Simulation summary

monticellite (CaMgSiO4) was studied in r²SCAN+D4, where its calculated minimum vertical gap between the valence and conduction bands equals 5.51 eV. Within r²SCAN+D3, inverse Heusler Fe2CoSi in F-43m is found to have a spin moment per Fe atom of 2.80 μ_B and a spin moment per Co atom of 1.18 μ_B.